## O7SeTe2 in #31, 2D form, number of layers: 2
MS-B86bl results
electron affinity: 4.7 eV

## CdHgZn2S4 in I-4, neutral Hg vacancy, 32-atom cell, from the pure elements
DFT-PBEsol results
formation energy: 2.9 eV

## Cr5V in #65, (010) slab, t_film = 12.0 Å
DFT-r2SCAN results
work function: 4.9 eV

## GeMn3 in #223
DFT-r2SCAN results
remark: doubtful
formation energy: 0.0 eV/atom